[Boltzmann equation in the hybrid HSE06] wurtzite-derived Mg2SbN3 (Cmc2_1, No. 36): off-diagonal share of the phonon thermal conductivity at 300 K calculated with HSE06 = 0.38 %, κ_L anisotropy (max/min) at 300 K from the HSE06 phonon BTE = 1.27, κ_L along the lowest-κ direction at 300 K (HSE06, BTE) = 38.11 W/(m·K), mean phonon Γ/ω (HSE06, 300 K) = 0.5 %, direction-averaged lattice thermal conductivity κ_lat at 300 K from the HSE06 phonon BTE = 41.75 W/(m·K)
[Boltzmann equation in the hybrid HSE06] orthorhombic KCuZrSe3 (Cmcm, No. 63): off-diagonal share of the phonon thermal conductivity at 300 K calculated with HSE06 = 16.25 %, κ_L anisotropy (max/min) at 300 K from the HSE06 phonon BTE = 4.32, κ_L along the lowest-κ direction at 300 K (HSE06, BTE) = 0.45 W/(m·K), mean phonon Γ/ω (HSE06, 300 K) = 5.4 %, direction-averaged lattice thermal conductivity κ_lat at 300 K from the HSE06 phonon BTE = 1.37 W/(m·K)
[Boltzmann equation in the hybrid HSE06] VO (Pmmn): off-diagonal share of the phonon thermal conductivity at 300 K calculated with HSE06 = 0.19 %, mean phonon Γ/ω (HSE06, 300 K) = 0.6 %
[Boltzmann equation in the hybrid HSE06] beta-chromic phosphate: off-diagonal share of the phonon thermal conductivity at 300 K calculated with HSE06 = 0.84 %, mean phonon Γ/ω (HSE06, 300 K) = 0.7 %